We ran EAM (force field) on NiPtCu3 in Imm2 and found that its shear modulus (Hill average) is 56.91 GPa, its Young's modulus (Hill average) is 152.3 GPa, its Poisson's ratio (Hill average) is 0.338, its longitudinal speed of sound in a polycrystal is 4.307 km/s, its transverse speed of sound in a polycrystal is 2.129 km/s and its elastic Debye temperature is 312.9 K. We ran r2SCAN meta-GGA on Ba3 C3 N3 Rh1 in #176 (pressure: 6 GPa) and found that its change in volume is -8.949 %. We ran M06-HF on H1 Na1 Se1 in #99 (remark: doubtful: differences from other cells or methods may come from unequal k-meshes, smearings or other settings) and found that its onset of strong absorption (10 per μm) is 7.612 eV, its reflectance at 589 nm is 4.618 %, its refractive index at 589 nm is 1.547 and its refractive index at 193 nm is 1.730. When Co3 Ni3 W2 in #155 (biaxially strained by +0.75% in the (0001) plane) is calculated with r2SCAN meta-GGA, the density of states within about 0.2 eV of the Fermi level is 0.670 states/eV per atom, the energy relative to the unstrained cell is 1.744 meV/atom and the mean in-plane stress, positive in tension is 3.283 GPa. When Al3 Cu4 in #12 is calculated with PET-MAD-S 1.6 (machine-learned potential) (remark: doubtful: it relaxed to a cell whose proportions differ from the given one's by over 8%), the elastic Debye temperature is 347.5 K. When PuCo2Si2 in Fmmm is calculated with HSE06 hybrid DFT, the calculated band gap is 0.00 eV. We ran rVV10 on Al1 C2 Cr2 Ti1 in #194 (ε_[0001] = +2%, uniaxial) and found that its density of states within about 0.4 eV of the Fermi level is 0.691 states/eV per atom, its spin polarisation near the Fermi level is 11.97 % and its largest spin moment on one atom is 0.616 μB. We ran r2SCAN meta-GGA on Ag1 Au2 Ca3 In3 in #189 and found that its calculated band gap is 0.00 eV. When Rh1 V1 in #123 (ε_[100] = -1%, uniaxial) is calculated with r2SCAN+SOC, the density of states within about 0.2 eV of the Fermi level is 1.030 states/eV per atom, the mean Fermi velocity is 4.605 10⁵ m/s, the energy relative to the unstrained cell is 1.387 meV/atom and the uniaxial stress, positive in tension is -3.592 GPa. We ran DFT (PBEsol) on ordered Al₀.₈Ga₀.₂N in #82 and found that its formation energy is -1.32 eV/atom. We ran HSE06 hybrid DFT on Be1 Mg1 Se4 Zn2 in #39 and found that its volume is 22.2 Å³/atom. We ran DFT-LDA on Ba2 Ir1 Pt1 Se6 in #225 (pressure: 6 GPa) and found that its density of states within about 0.2 eV of the Fermi level is 1.018 states/eV per atom. We ran MS-B86bl on Al4 Co2 Cu1 in #12 (remark: doubtful: it includes the strain energy of another functional's geometry) and found that its formation energy is -0.16 eV/atom. We ran evGW@r2SCAN on Ag3 F7 Ge1 in #160 and found that its calculated band gap is 4.31 eV. When Al1 S2 in #2 is calculated with HSE06+D3, the calculated smallest direct gap is 2.578 eV, the shear modulus (Hill average) is 11.20 GPa, the Young's modulus (Hill average) is 27.72 GPa and the Poisson's ratio (Hill average) is 0.237. When S1 Zr1 in #129 is calculated with PET-OMat-S (machine-learned potential), the elastic constant C11 is 146.7 GPa, the elastic constant C12 is 118.7 GPa, the elastic constant C13 is 58.63 GPa, the elastic constant C33 is 135.6 GPa and the elastic constant C44 is -12.37 GPa. We ran DFT-LDA on C2H6N4Se2 in P21/c (+1% biaxial strain in the (001) plane) and found that its hole mass (harmonic mean over directions) is 1.371 m_e. We ran HISS on Au5NiBi in P4/mmm and found that its lowest optical phonon at the zone centre (negative if imaginary) is 47.35 cm⁻¹. We ran HSE06 hybrid DFT on As2 Ba1 Mn1 O2 Sr1 Zn2 in #107 (biaxially strained by +0.5% in the (001) plane) and found that its calculated band gap is 0.00 eV. When Au1 Ca1 Hg3 in #107 is calculated with HSE06 hybrid DFT, the calculated band gap is 0.00 eV. We ran DFT (PBEsol) on CaScSb2 in I4/mmm (+3.6% biaxial strain in the (001) plane, other dimensions held) and found that its density of states within about 0.2 eV of the Fermi level is 0.724 states/eV per atom, its energy relative to the unstrained cell is 21.28 meV/atom and its mean in-plane stress, positive in tension is 3.246 GPa. When Nb1 Ta2 W5 in #6 is calculated with r2SCAN meta-GGA, the density of states within about 0.2 eV of the Fermi level is 0.493 states/eV per atom. When LiSc2BiO6 in R3 (-2.25% biaxial strain in the (0001) plane, other dimensions held) is calculated with r2SCAN meta-GGA (remark: doubtful: two programs disagree under PBEsol), the energy relative to the unstrained cell is 12.86 meV/atom. We ran DFT-LDA on Ge1 S4 Sc5 Se1 in #12 (biaxially strained by +3.6% in the (010) plane) and found that its calculated band gap is 0.00 eV.